Computed values

We ran DFT (PBE) on Sr3Co4Si4 (I-43m) and found that its formation energy is -0.4 eV per atom.
When Ga2B2N3Sb (Amm2) is calculated with DFT (PBE), the formation energy is 0.0 eV per atom.
When Nb2SSe3 (P3m1) is calculated with DFT-LDA, the formation energy is -1.0 eV per atom.
When zirconium diselenide (ZrSe2) (P4_2/nmc) is calculated with DFT (PBEsol), the formation energy is -1.1 eV per atom.